DFT results

| compound | space group | system | theory | remark | result | measured |
|---|---|---|---|---|---|---|
| ordered Cd₀.₂Hg₀.₆Zn₀.₂S | R3m, rhombohedral | under 0.5 GPa | r2SCAN | - | atomic volume 24.4 Å³ per atom | - |
| Co₈Sn | I4/mmm, tetragonal | - | PET-OMat-S (machine-learned potential) | - | modulus of rigidity (Hill average) 77.17 GPa; aggregate Young's modulus Y (VRH) 199.8 GPa; elastic stiffness constant C11 264.6 GPa; elastic stiffness constant C12 100.8 GPa; elastic stiffness constant C13 122.3 GPa; elastic stiffness constant C33 238.2 GPa | - |
| Sr₃AuN | Pm3̄m, cubic | - | r2SCAN | - | formation enthalpy -0.65 eV/atom | - |
| silver aluminum disulfide | R3̄m, rhombohedral | - | PBEsol | - | theoretical VBM–CBM gap 1.59 eV | AgAlS2 (chalcopyrite, I-42d): band gap = 3.13 eV |
| dehydroxylated pyrophyllite (Al₂Si₄O₁₁) | P1̄, triclinic | - | HSE06+D3(BJ) | - | theoretical VBM–CBM gap 6.18 eV | - |
| Zn₃SeTe₂ | I4̄m2, tetragonal | - | PBEsol | - | formation enthalpy -0.47 eV/atom | - |
| MgCdS2 | I-42d | - | DD-RSH-CAM | - | theoretical Eg (direct) 3.956 eV | - |
| Cd₃Hg₃Se₂Te₄ | Cm, monoclinic | under uniaxial strain of +2.4% in the [010] direction | r2SCAN | - | atomic volume 33.4 Å³ per atom | - |
| Zr₂AuCu | Cmmm, orthorhombic | - | MS-PBEl | - | density of states N(E) averaged over approximately EF ± 0.2 eV 0.994 states/eV per atom; mean carrier speed at the Fermi energy 4.806 10⁵ m/s | - |
| Ge2SSe3 | Cm | -1.2% biaxial strain in the (001) plane | SevenNet-l3i5+D3(BJ) (machine-learned potential) | doubtful: it relaxed to a cell whose proportions differ from the given one's by over 8% | strain energy per atom 1.491 meV per atom; avg. in-plane stress (+ = tension) -0.760 GPa | - |
| ScSbSe | P4/nmm | - | v2-sregTM | - | density of states N(E) averaged over approximately EF ± 0.2 eV 0.421 states/eV per atom | - |
| PbZn₃Se₂Te₂ | R3m, rhombohedral | with the lattice vectors of HgZn₃Se₂Te₂ | HSEsol | - | theoretical Eg (direct) 1.401 eV | - |